Calculated properties

MgSe3Zn2 in P3m1
functional: M06-HF
calculated band gap: 7.70 eV

Zr2N in I41/amd, +4.5% biaxial strain in the (001) plane
functional: r²SCAN
volume: 17.3 Å³/atom